First-principles data

We ran r2SCAN+rVV10 on NpCl5 (I4/m) and found that its calculated minimum direct band gap is 1.27 eV and its calculated electronic band gap Eg with SOC included is 1.23 eV. When CsGaI4 (I-4) is calculated with HSE, the calculated band gap Eg is 3.62 eV. When LiPaPd2As2 (P-3m1) is calculated with r²SCAN, the calculated minimum direct band gap is 0.48 eV and the calculated electronic band gap Eg with SOC included is 0.26 eV. When InCrZr2 (P4/mmm) is calculated with r²SCAN, the spontaneous magnetization is 0.11 T and the spin polarisation at the Fermi level is -65 %. When Pt2IrV3 (Imma) is calculated with r²SCAN, the elastic tensor component C11 is 342 GPa, the elastic tensor component C12 is 153 GPa, the elastic tensor component C13 is 202 GPa, the elastic tensor component C22 is 438 GPa, the elastic tensor component C23 is 151 GPa and the elastic tensor component C33 is 345 GPa. When Ti3NiIr2GaAl2 (Amm2) is calculated with r²SCAN, the reflectance at 450 nm is 55 %, the reflectance at 550 nm is 54 %, the reflectance at 633 nm is 56 % and the reflectance at 650 nm is 57 %. When InAuZn2S4 (I-42m) is calculated with r²SCAN, the nearest-neighbour Zn–S distance is 2.35 Å, the nearest-neighbour In–S distance is 2.47 Å and the nearest-neighbour Au–S distance is 2.50 Å. When Sr4CoRe2O12 (R-3m) is calculated with r2SCAN+U, the Co 3d orbital occupancy per atom is 7.1, the band center ε_3d − E_VBM of occupied Co states is -2.67 eV, the Re 5d orbital occupancy per atom is 3.8, the band center ε_5d − E_VBM of occupied Re states is -5.97 eV, the O 2p orbital occupancy per atom is 5.0 and the band center ε_2p − E_VBM of occupied O states is -3.21 eV. We ran r²SCAN on MnPt8 (I4/mmm) and found that its NN Pt–Pt separation is 2.73 Å and its nearest-neighbour Mn–Pt distance is 2.75 Å. We ran r2SCAN shifted to the HSE06 gap on PrScTeO6 (P-31c) and found that its RI (long-wavelength limit) is 1.88, its optical permittivity ε_opt is 3.53, its n at 589 nm is 1.91, its zero-frequency electronic birefringence Δn(0) is 0.053, its birefringence value (Δn) at λ = 589 nm is 0.057 and its Abbe value is 44. When GaInZnSe2S2 (C2) is calculated with r²SCAN, the energy offset between the first and second valence bands is 0.04 eV. When AcMnGeO5 (C2/c) is calculated with r2SCAN+U, the electron effective mass at 2° from the c axis is 0.82 m₀, the effective mass of electrons along the crystallographic b axis is 2.8 m₀ and the effective electron mass at 2° to the a* axis is 3.7 m₀. When CuGa2O(SeO3)3 (Pmna) is calculated with r²SCAN, the me* (DOS) is 9.0 m₀, the effective density of states in the conduction band at room temperature is 6.8e+20 per cm³, the ΔE to next CB (same spin) is 0.05 eV, the hole effective mass is 4.4 m₀, the hole density-of-states effective mass is 6.1 m₀ and the effective density of states in the valence band at room temperature is 3.8e+20 per cm³. When Co8Fe (I4/mmm) is calculated with r²SCAN, the logarithmic volume derivative of the magnetic moment is 0.56 and the hydrostatic bulk modulus is 197 GPa. When LaCo2Al2B (P4/mmm) is calculated with r²SCAN, the nearest-neighbour Co–B distance is 2.00 Å, the nearest-neighbour Co–Al distance is 2.43 Å and the nearest-neighbour La–B distance is 2.87 Å. We ran r²SCAN on HgAu2Rb8O (P-1) and found that its electronic density of states N(EF) with SO coupling is 0.31 per eV per atom.